With DD-PBE0 on HSE06 geometries, we obtain for a native nitrogen interstitial adjacent to aluminum-site silicon in aluminium nitride (charge -1, spin 1/2, about C1 symmetry, nucleus: Al with 4 N at 1.89 to 1.93 Å, 2.7 Å from the atom with the most spin) (remark: this charge is never the stable one) a ²⁷Al quadrupolar coupling constant of -1.91 MHz and a spin density integrated over the atom's Voronoi cell of 0.088 electrons. With r2SCAN-D4//ωB97X-D3(BJ), we obtain for the gas-phase dissociative ionization e⁻ + SiMe2(NMe2) → SiMe2 + NMe2⁺ (rearranged) + 2 e⁻ (remark: not checked against measurements) a thermodynamic threshold (T = 0 K) of 8.97 eV. With rev-vdW-DF2, we obtain for HCOOH* on N(CH3)2-precovered Mo(110), 4.5 N(CH3)2 nm⁻² (1.12 nm² cell) (remark: this method missed its lab check on clean surfaces; the layer rearranges into a higher form than its reference, and a lower one may exist) a surface binding energy of the adsorbate, Eb (negative if bound) of -0.96 eV and a change in E_ads with respect to the pristine surface (positive = less strongly bound) of 0.73 eV. With r2SCAN ΔSCF on r2SCAN+rVV10 geometries, we obtain for a Si atom (in Br3Si; bonded to 3 Br, and to O of the surface) of reacted SiBr4 (split into Br3Si (on O and Zr) and Br (on Zr)) on pristine monoclinic ZrO2(-111) (coverage 0.75 per nm²) (remark: not checked against measurements; other products may be lower) a Si 2p3/2 BE shift from Si with 4 bonded Br neighbors in SiBr4 vapor of -1.14 eV, an initial-state contribution to the Si 2p3/2 core-level shift relative to Si bonded to 4 Br in gas-phase SiBr4 of -0.27 eV and a final-state contribution to the Si 2p3/2 core-level shift relative to Si bonded to 4 Br in gas-phase SiBr4 of -0.87 eV. With DFT-HSE06, we obtain for O_i near the Al2O3/4H-SiC(0001) interface (0.4 Å into the amorphous Al2O3 from interface 2, the C face, (000-1), of 4H-SiC against Al2O3, bonded to 1 C + 2 Si at charge +2, bonded to 1 Al + 1 C at charge -2) (remark: one site in one model; includes a wider rearrangement of the stack; involves a charge that breaks a bond of the interface's own; not converged with the cell's size; this method missed its lab check) a position of the 0/-2 charge transition level relative to the valence-band maximum of 4H-SiC of 1.04 eV, a 0/-2 ionization level below the CBM of 4H-SiC of 2.09 eV, a 0/-2 trap level above the valence band edge of amorphous Al2O3 of 3.45 eV and a depth of the (0/-2) defect level below the conduction band edge of amorphous Al2O3 of 1.99 eV. With DD-r2SCAN + one-dimensional multiphonon theory with HSE06 coupling, we obtain for an oxygen-site vacancy adjacent to gallium-site aluminum in beta-gallium sesquioxide (C2/m) (on the O site with 3 Ga neighbours at a mean 1.91 Å and the Ga site with 6 O neighbours at a mean 2.00 Å, net spin 0 μB at charge +2 and 1 μB at charge +1, in a metastable form at charge +2) (remark: one charge is never the lowest (negative U); the pair isn't bound at some charges; one vibration describes it poorly; from an extrapolated curve; other routes probably dominate; near or past the s-wave limit, so it only shows fast capture; such values missed their lab check badly, and real capture can be far faster) an electron-capture cross section of the +2 charge state at 300 K, direct multiphonon process of 1.2e-12 cm². Calculations on monoclinic (P21/c) ZrO2 with V on 3.12% of the cation sites and N on 1.56% of the anion sites (stress-free, one quasi-random Zr31VO63N cell) with HSE06 on r2SCAN+rVV10 geometries (remark: not checked against measurements) yield a theoretical band gap (counting any defect levels) of 3.92 eV. With RPBE//r2SCAN+rVV10, we obtain for the etch step (*Ge)GeHF2 → *GeF + GeHF(g) (GeHF leaving) on Ge(111) surface with each topmost Ge atom bonded to one H atom (1.25 nm² cell) (remark: r2SCAN+rVV10 missed its lab check on barriers; the saddle covers only part of the step) a forward barrier height ΔE‡ of 1.33 eV and an overall energy barrier (largest increase from any state to a subsequent one, including desorption) of 1.33 eV. Calculations on the band of the Hf-N stretch of N bonded to two C and Hf (mixed with the rock of CH3 bonded to N; symmetric N-C stretch of CH3 bonded to N; the higher in wavenumber of 2 such; one mode per cell) at the reacting site after the step HfCp(NMe2)3 → Hf(C5H5)(NMe2)2* + NMe2* on bare Si(100), with buckled dimers (p(2×2)) (1.2 nm² cell) with DFT-PBEsol (remark: the product may have lower forms) yield an average interatomic distance in the bonds that stretch of 2.024 Å. Calculations on initially bare tetragonal SrTiO3(001), SrO-ended, after replacing 14.9 O per nm² by S (1.21 nm² cell) with r2SCAN+rVV10 (remark: a rebuilt layer, which a real surface needn't reach; the slab may be too thin) yield a mean Bader charge on the unmodified surface, lifted Ti bonded to 5 added S of 2.32 e, a mean net Bader charge after modification, lifted surface Ti atoms bonded to 5 added S atoms of 1.97 e, an average length of the intact Ti–O back bonds before surface modification (lifted surface Ti bonded to 5 added S) of 1.948 Å and a mean intact Ti–O back-bond length after modification for a raised surface Ti atom bound to 5 added S of 1.839 Å. With HSE06 on r2SCAN geometries, we obtain for an O atom (bonded to 2 In, 1 Ga and 1 Zn; 3.25 Å from the defect) at interstitial H (charge +1; as a hydroxyl; nearest metals In at 2.7 Å, Zn at 2.7 Å, Zn at 2.8 Å, In at 2.8 Å and In at 2.9 Å) in amorphous In-Ga-Zn-O (In:Ga:Zn = 4:1:1) (remark: such values missed their lab check; a learned potential made the glass) a ¹⁷O NMR quadrupolar coupling parameter C_Q of 3.06 MHz. With rev-vdW-DF2, we obtain for the clean MgO(100) surface with an adsorbed Mg_4 cluster (lowest form found, unreacted with the surface) (remark: the same calculation in r2SCAN+rVV10 missed its lab check; a larger cell may hold a lower, longer shape) an Eb = [n E_adatom/slab − E_cluster/slab − (n − 1) E_slab]/n of 0.17 eV, a ΔE for detaching one adatom to infinite separation on the surface of 0.44 eV, an energy per metal atom referenced to the bulk phase of the metal of 0.84 eV, an Eb/n relative to isolated gas-phase atoms (positive = bound) of 0.53 eV and an energy required to break up into separate 2- and 2-atom clusters on the surface of 0.69 eV. With HSE06 on r2SCAN geometries, we obtain for a Ga atom (bonded to 4 O; 3.41 Å from the defect) at an O vacancy holding one H (charge -1; as H on metal; the missing O was bonded to 2 Ga and 1 Zn; nearest metals Ga at 1.7 Å, Zn at 1.9 Å, Ga at 2.5 Å, Zn at 3.2 Å and Ga at 3.3 Å) in amorphous In-Ga-Zn-O (In:Ga:Zn = 1:3:6) (remark: such values missed their lab check; a learned potential made the glass; it may ionize in a larger cell; metals trap two of the electrons, and in HSE06 such forms are almost never as stable as charge +1) a gallium-71 quadrupolar coupling C_Q of 11.6 MHz. With optB86b-vdW on r2SCAN geometries, we obtain for copper diffusing by the vacancy mechanism in titanium monosilicide (Pnma) (on Ti's site, paired with a vacancy of Ti, axes b < c < a, rich limits set by the pure elements or spontaneous vacancies, ignoring other compounds) (remark: the same calculation in r2SCAN missed its lab check; diffusion in real samples may be far faster) an Ea for diffusion, equilibrium cv, Ti-rich of 6.05 eV and an Ea for diffusion, equilibrium cv, Si-rich of 4.51 eV. With r2SCAN+rVV10//rev-vdW-DF2, we obtain for the reaction Ru(dmbd)(CO)3* → Ru(CO)3* + dmbd* on Al-terminated RuAl(100) precovered with 14.9 Al per nm² (1.61 nm² cell, dmbd: 2,3-dimethylbutadiene) (remark: the same calculation in rev-vdW-DF2 missed its lab check on clean surfaces' barriers; the barrier may be far too high, as the path may not begin at the reactant's lowest pose; the layer is metastable; only an estimate, as no saddle converged; further bonds break past the saddle) a transition-state energy referenced to the vapour-phase reactant of -0.88 eV. Calculations on gaseous Mn(CF3)(CO)3 (name: tricarbonyl(trifluoromethyl)manganese) with ωB97M-V//ωB97X-D3(BJ) (remark: not checked against measurements; a ground state's spin is unsure) yield an adiabatic ionization energy (AIE) including structural rearrangement of the cation of 7.03 eV.